Simulation summary

- amorphous indium-zinc oxide (1:1 In:Zn), Zn atom (bonded to 4 O at 1.94 to 2.10 Å), melt-quench model no. 5, without defects: HSE06 on r2SCAN geometries (remark: such values missed their lab check; a learned potential made the glass) C_Q(⁶⁷Zn) 20.3 MHz